Computed values

| Crystal | Symmetry | Case | observed | Functional | Remark | Result |
|---|---|---|---|---|---|---|
| CaLaPd2As2 (calcium lanthanum palladium arsenide) | P-3m1, no. 164 | neutral As monovacancy (V_{As}), 24-atom host supercell, chemical potentials taken from the elemental phases | - | rMS-RPBEl | doubtful: it includes the strain energy of another functional's geometry | formation energy 3.36 eV |
| ordered PbS0.25Se0.25Te0.5 | P2/m, no. 10 | neutral Pb monovacancy (V_{Pb}) (next to 1 S, 2 Se and 3 Te), 32 atoms per supercell | - | HSE06 | - | computed widest gap near the Fermi level 1.019 eV; computed gap between filled and empty levels 0.000 eV |
| chalcopyrite zinc silicon phosphide | - | - | band gap = 2.1 eV (chalcopyrite) | LDA | - | computed widest gap near the Fermi level 1.210 eV; computed gap between filled and empty levels 1.210 eV |
| MoMnAs (molybdenum manganese arsenide) | F-43m, no. 216 | - | - | HSEsol | - | computed band gap 0.00 eV |
| NbCoC2 (niobium cobalt carbide) | P4/mmm, no. 123 | - | - | PBEsol | - | transverse speed of sound in a polycrystal 4.218 km/s; elastic Debye temperature 657.2 K |
| Cs2NiCl5 (cesium nickel chloride) | I4mm, no. 107 | (1 0 0) surface, film 14.4 angstroms in thickness | - | PBEsol | - | ionization energy 6.12 eV |
| gadolinium diboride | P6/mmm, no. 191 | (11-20) surface, film 4.9 angstroms in thickness | - | PBEsol | - | surface energy 2.16 J/m² |
| MnP-type molybdenum monoarsenide | - | - | - | r2SCAN | - | elastic Debye temperature 414.6 K |